| Crystal | Symmetry | System | Method | Remark | Result |
|---|---|---|---|---|---|
| Fe2Co2Ni | I4mm | (110) surface, 5.2 Å film | PBEsol | - | density of states within about 0.2 eV of the Fermi energy 1.235 states/eV per atom; near-EF spin polarization -70.05 %; largest atomic spin magnetic moment 2.908 μB |
| RuCuAl4 | - | (100) film, about 12 Å thick, with Ni for the outermost Al | HISS | - | density of states within about 0.2 eV of the Fermi energy 0.328 states/eV per atom |
| Rh2Pt | Pnma | (100) surface, 10.8 Å film | vdW-DF3-opt1 | - | density of states within about 0.2 eV of the Fermi energy 1.784 states/eV per atom |
| ZrPdSn | Pnma | (010) surface, 6.8 Å film | r²SCAN | - | density of states within about 0.2 eV of the Fermi energy 0.879 states/eV per atom |
| Mg8Ga | I4/mmm | (001) surface, 4.4 Å film | HSE06 | - | density of states within about 0.2 eV of the Fermi energy 0.645 states/eV per atom |
| Mo1 Ti1(1 0 0) | Pmmn, orthorhombic | 4.4 Å thick film | HISS | - | density of states within about 0.2 eV of the Fermi energy 0.818 states/eV per atom |
| C1 Ga2 V6 | - | (101) film, around 9 Å in thickness, indices relative to the ordered structure's axes, outermost V exchanged for W | r²SCAN | - | density of states within about 0.2 eV of the Fermi energy 0.768 states/eV per atom |
| TiTaSi | - | (100) film, about 11 Å thick (on the ordered crystal's own axes), with Nb for the outermost Ti | PBEsol | - | density of states within about 0.2 eV of the Fermi energy 0.796 states/eV per atom |
| Ag1 Au2 Mg2 | P4/mbm, tetragonal | - | HSE06 | - | density of states within about 0.2 eV of the Fermi energy 0.278 states/eV per atom |
| Co1 Ge2 Nb1(1 0 0) | P4/nmm, tetragonal | 12.9 Å thick film | HSE03 | - | density of states within about 0.2 eV of the Fermi energy 0.375 states/eV per atom |
| Al1 Pd4(0 0 1) | P213, cubic | 9.9 Å thick film | PBEsol | - | density of states within about 0.2 eV of the Fermi energy 0.589 states/eV per atom |
| Ti3Co2Cu | - | (110) film, about 8 Å thick, with Rh for the outermost Co | r²SCAN | - | density of states within about 0.2 eV of the Fermi energy 0.793 states/eV per atom; near-EF spin polarization 21.37 %; largest atomic spin magnetic moment 1.449 μB |
| Ca3 Zn4 | Immm, orthorhombic | - | r²SCAN | - | density of states within about 0.2 eV of the Fermi energy 0.705 states/eV per atom |
| Co1 Rh2 | - | (0001) film, approx. thickness: 13 Å, orientation: {111} (parent cubic basis), substitution: Ag for outermost Rh | r²SCAN | - | density of states within about 0.2 eV of the Fermi energy 0.827 states/eV per atom; near-EF spin polarization -56.39 %; largest atomic spin magnetic moment 2.094 μB |
| FePt2Ni8 | C2/m | (100) surface, 6.2 Å film | HSE06 | - | density of states within about 0.2 eV of the Fermi energy 0.248 states/eV per atom; near-EF spin polarization -12.39 %; largest atomic spin magnetic moment 3.466 μB |
| Cr3 Si4 | I4/mmm, tetragonal | - | LDA | - | density of states within about 0.2 eV of the Fermi energy 0.392 states/eV per atom |
| Fe1 Ni6 Pd2(0 1 0) | C2/m, monoclinic | 5.3 Å thick film | r²SCAN | - | density of states within about 0.2 eV of the Fermi energy 1.067 states/eV per atom; near-EF spin polarization -73.62 %; largest atomic spin magnetic moment 3.424 μB |
| Ge2 Mg1 Sr1 Zn2(11-20) | P-3m1, trigonal | 6.4 Å thick film | r²SCAN | - | density of states within about 0.2 eV of the Fermi energy 0.523 states/eV per atom |
| Cu2 Mo1 Ti5(1 0 0) | I4/mmm, tetragonal | 11.1 Å thick film | r2SCAN+SOC | - | density of states within about 0.2 eV of the Fermi energy 1.400 states/eV per atom |
| Au1 Ca2 Pt1(0 1 0) | Amm2, orthorhombic | 7.8 Å thick film | MVS | - | density of states within about 0.2 eV of the Fermi energy 0.374 states/eV per atom |
| Ir3Rh | - | (111) film, about 9 Å thick, with Zr for the outermost Rh | TM | doubtful | density of states within about 0.2 eV of the Fermi energy 0.899 states/eV per atom |
| Fe4 Ga1 Zn1 | C2/m, monoclinic | - | HISS | - | density of states within about 0.2 eV of the Fermi energy 0.230 states/eV per atom; near-EF spin polarization -2.92 %; largest atomic spin magnetic moment 2.887 μB |
| Ca1 Ge2 Pt1 Si1(1 0 0) | I4mm, tetragonal | 13.1 Å thick film | r²SCAN | - | density of states within about 0.2 eV of the Fermi energy 0.332 states/eV per atom |
| Ge1 Ir1 Mg1(0 0 1) | P4/nmm, tetragonal | 12.3 Å thick film | LDA | - | density of states within about 0.2 eV of the Fermi energy 0.438 states/eV per atom |
| Mn1 Sb1 Ti1(0 1 0) | Pnma, orthorhombic | 3.8 Å thick film | PBEsol | doubtful | density of states within about 0.2 eV of the Fermi energy 1.004 states/eV per atom; near-EF spin polarization -52.35 %; largest atomic spin magnetic moment 2.628 μB |
| Mo1 W3(1 0 0) | I4/mmm, tetragonal | 6.7 Å thick film | PBEsol | doubtful | density of states within about 0.2 eV of the Fermi energy 0.856 states/eV per atom |
| Sc3 Se1(0 0 1) | Cmcm, orthorhombic | 4.2 Å thick film | r²SCAN | - | density of states within about 0.2 eV of the Fermi energy 1.444 states/eV per atom |
| Cu1 Nb2 Se6 | C2/m, monoclinic | sheet, 1L | r2SCAN+D3(BJ)-ATM | - | density of states within about 0.2 eV of the Fermi energy 0.387 states/eV per atom |
| Au5Ag4Ge | P4/mmm | (101) surface, 8.6 Å film | PBEsol+D3(BJ) | - | density of states within about 0.2 eV of the Fermi energy 0.325 states/eV per atom |
| Ga1 Sb1 Te3 | P21/m, monoclinic | - | rVV10 | - | density of states within about 0.2 eV of the Fermi energy 0.136 states/eV per atom; VRH shear modulus G 11.03 GPa; Young's modulus E in the Hill approximation 28.54 GPa; ν_VRH 0.294 |
| In2 S2 Se1 | C2/c, monoclinic | - | PBEsol | - | density of states within about 0.2 eV of the Fermi energy 0.090 states/eV per atom; VRH shear modulus G 22.35 GPa; Young's modulus E in the Hill approximation 60.92 GPa; ν_VRH 0.363; longitudinal wave velocity of the polycrystalline aggregate 4.399 km/s; polycrystalline shear wave velocity 2.042 km/s |
| Cu1 Ga1 La1 Ni1(11-20) | R3m, rhombohedral | 10.5 Å thick film | MS-B86bl | - | density of states within about 0.2 eV of the Fermi energy 0.796 states/eV per atom |